Computed values

- Zr3TiO8 (P1), (001)-oriented surface: r2SCAN surface energy per unit area 1.23 J/m2
- LiAgAl2Se4 (I-4), (101)-oriented surface: r²SCAN+rVV10 surface energy per unit area 0.59 J/m2
- Na2ZnSn4Ge (I-42d), (103) surface: r2SCAN (remark: perhaps lowered by a distortion) surface energy per unit area 0.54 J/m2
- Pb3Te2Se (P-3m1), (01-13) surface: r²SCAN+rVV10 surface energy per unit area 0.39 J/m2